1. Zr2Pt2GaBi in I-42d, (110) facet, 6.7 Å thick: HSE06 hybrid DFT calculated E_gap 0.00 eV
2. TiTa4Mn5 in P4/mmm: HSE06 hybrid DFT calculated E_gap 0.00 eV
3. MgLuNO in P4/mmm: HISS calculated E_gap 2.66 eV
4. Y2Cu2GeSn in P3m1, (11-20) facet, 8.7 Å thick: DFT-LDA calculated E_gap 0.00 eV